CoMoTa (I4mm, tetragonal) by HSE06 hybrid DFT (remark: doubtful; without LO-TO splitting) -> highest zone-center phonon frequency 260 cm-1
Pd2CoTi3Ge3 (Amm2, orthorhombic) by DFT (PBEsol) -> volume 14.6 Å³/atom
CaSrBa2Te4 (P2/m, monoclinic) by N12 -> transverse speed of sound in a polycrystal 1.941 km/s, elastic Debye temperature 190.7 K
WSi3C4 (R3m, rhombohedral) by vdW-DF3-opt2 (remark: doubtful: it includes the strain energy of another functional's geometry) -> formation energy 0.00 eV/atom
C10H10F6ClN2P (C2/m, monoclinic), under +3% shear between [100] and [010] by r2SCAN+D3(BJ) -> energy relative to the unstrained cell 0.044 meV/atom, shear stress 0.041 GPa
LaZnGa (C2/m) by PET-OMat-S (machine-learned potential) -> volume 22.9 Å³/atom
Ta2VScO8 (P2, monoclinic) by DFT (PBEsol) -> volume 11.2 Å³/atom
InScSe2O8 (P-3m1, trigonal) by HSE06 hybrid DFT -> mean electron effective mass 0.59 m_e